Calculated properties

Task: estimate the DFT (PBEsol) result for the (100) surface of β-tin-type InSb [I-4m2] (11.6 Å film).
Answer: N(E) within ~0.2 eV of E_F 0.489 states/eV per atom

Q: What does PET-OMat-S (machine-learned potential) give for a 2D slab of VS2 [R-3m] (1 layer thick) (remark: doubtful: it includes the strain energy of another functional's geometry)?
A: The ΔH_f is -0.87 eV/atom.

Q: What does DFT (PBEsol) give for In4NP2As [R3m]?
A: The elastic stiffness c44 is 25.51 GPa.

Q: What does DFT (PBEsol) give for NiPdGeSi(100) [Pmn2_1] (d_slab = 10.3 Å)?
A: The work function φ is 4.66 eV.

Q: What does PBE+D3(BJ) give for a 2D slab of Ga3In3Se4Te2 [Cm] (1 layer thick)?
A: The ΔH_f is -0.36 eV/atom.

Task: estimate the DFT (PBEsol) result for ordered Mg0.5Zn0.5O(110) [P4/mmm] (d_slab = 4.2 Å).
Answer: surface energy 0.85 J/m^2

Q: What does r2SCAN meta-GGA give for marcasite-type OsP2(010) [Pnnm] (d_slab = 11.8 Å)?
A: The conduction band minimum below the vacuum level is 4.81 eV.

Task: estimate the DFT-LDA result for NiLaBN(100) [P4/nmm] (d_slab = 5.6 Å).
Answer: surface energy 1.92 J/m^2

Q: What does DFT (PBEsol) give for substitutional zinc on the boron site in α-Li3BN2 (1-in-4 replacement) (remark: doubtful: the moment doesn't fit the electron count, so bands are partly filled on this k-mesh)?
A: The calculated widest DOS gap near the Fermi level E_F is 2.518 eV and the calculated energy separation between the highest filled and lowest empty states is 0.000 eV.

Task: estimate the DFT (PBEsol) result for the (110) surface of Fe2RhCo [Fm-3m] (8.2 Å film).
Answer: work function φ 4.95 eV

Q: What does DFT (PBE) give for a neutral C vacancy in Hf3CN2 [P-3m1] (24-atom cell, from the pure elements)?
A: The energy of formation is 2.02 eV.

Task: estimate the HSE06 hybrid DFT result for a 2D slab of Bi2PbTe4.
Answer: valence band maximum below the vacuum level 5.83 eV

Q: What does SevenNet-l3i5 (machine-learned potential) give for Al3MnNi4 [Im-3m] (remark: not the ground state)?
A: The bulk modulus is 164 GPa.

Task: estimate the r2SCAN meta-GGA result for the (100) surface of PdAuSn8 [C222] (13.2 Å film).
Answer: surface energy 0.61 J/m^2

Task: estimate the DFT (PBE) result for the (010) surface of HfTiO4 [P21/m] (7.7 Å film).
Answer: calculated minimum direct band gap 3.901 eV

Q: What does TPSS give for substitutional indium on the germanium site (site 1 of 2) in HfGe2SiO8 [Pmmm] (1-in-6 replacement) (remark: doubtful)?
A: The total magnetization of the cell is 0.004 μB and the maximum local spin moment is 0.183 μB.